Computed values

Q: What does r2SCAN+rVV10 give for a shorted capacitor of polar (Pca21) Hf0.5Zr0.5O2 (001) between RuAl(110) electrodes (8 cation planes thick, ordered alloy, CsCl-type RuAl strained to fit the film, abrupt single-domain model, polarization counted from cubic fluorite, with 1/2 H added for each outermost cation at its top interface, polarized away from the top interface) (remark: not checked against measurements)?
A: The out-of-plane electric field in the film (negative if it opposes the polarization) is 1.2 MV/cm.

Q: What does TASK on r2SCAN+rVV10 geometries give for a ferroelectric Pca2_1 HfO2(001) film sandwiched between W(110) electrodes under short-circuit conditions (8 cation planes thick, bcc W strained to fit the film, abrupt single-domain model, polarization counted from cubic fluorite, with 1/2 N added for each outermost cation at its top interface, polarized toward the top interface) (remark: not checked against measurements)?
A: The out-of-plane electric field in the film (negative if it opposes the polarization) is 1.1 MV/cm.

Task: estimate the LDA on r2SCAN+rVV10 geometries result for the CoSi2(001)/Pca2_1-Hf0.5Zr0.5O2(001)/CoSi2(001) junction in short circuit with Si termination of both electrodes (8 cation planes thick, ordered alloy, fluorite-type CoSi2 strained to fit the film, abrupt single-domain model, polarization counted from cubic fluorite, with 1/2 N added for each outermost cation at its top interface, polarized toward the top interface) (remark: not checked against measurements; the electrode is strained by up to 5.1%).
Answer: out-of-plane electric field in the film (negative if it opposes the polarization) -2.3 MV/cm

Task: estimate the r2SCAN+rVV10 result for a shorted capacitor of wurtzite Al0.86Sc0.14N (0001) between Ta-ended TaN(111) electrodes (8 cation planes thick, ordered alloy with zigzag chains of the rarer cation, rock-salt TaN strained to fit the film, abrupt single-domain model) (remark: not checked against measurements; an electrode reconstructed).
Answer: out-of-plane electric field in the film (negative if it opposes the polarization) 1.0 MV/cm

Q: What does LDA on r2SCAN+rVV10 geometries give for a shorted capacitor of polar (Pca21) Hf0.5Zr0.5O2 (111) between Ru(0001) electrodes (6 cation planes thick, ordered alloy, hcp Ru strained to fit the film, abrupt single-domain model, polarization counted from cubic fluorite, with Mo in place of the metal of the electrode's first plane at its top interface, polarized away from the top interface) (remark: not checked against measurements)?
A: The out-of-plane electric field in the film (negative if it opposes the polarization) is 5.3 MV/cm.

Q: What does LDA on r2SCAN+rVV10 geometries give for a shorted capacitor of polar (Pca21) ZrO2 (001) between W(110) electrodes (8 cation planes thick, bcc W strained to fit the film, abrupt single-domain model, polarization counted from cubic fluorite, with 1/2 O removed and 1/2 N added for each outermost cation at its top interface, polarized toward the top interface) (remark: not checked against measurements)?
A: The out-of-plane electric field in the film (negative if it opposes the polarization) is -1.0 MV/cm.

Q: What does r2SCAN+rVV10 give for a shorted capacitor of polar (Pca21) ZrO2 (111) between Ru(0001) electrodes (10 cation planes thick, hcp Ru strained to fit the film, abrupt single-domain model, polarization counted from cubic fluorite) (remark: not checked against measurements)?
A: The out-of-plane electric field in the film (negative if it opposes the polarization) is 0.9 MV/cm.

Q: What does r2SCAN+rVV10 give for a polar Pca2_1 Hf0.5Zr0.5O2(001) slab between the Ti faces of two TiN(111) electrodes shorted together (8 cation planes thick, ordered alloy, rock-salt TiN strained to fit the film, abrupt single-domain model, polarization counted from cubic fluorite, with V in place of all the outermost cations and 1/2 O added for each outermost cation at its top interface, polarized away from the top interface) (remark: not checked against measurements; some inner layers became distorted; sensitive to spin)?
A: The out-of-plane electric field in the film (negative if it opposes the polarization) is -9.4 MV/cm.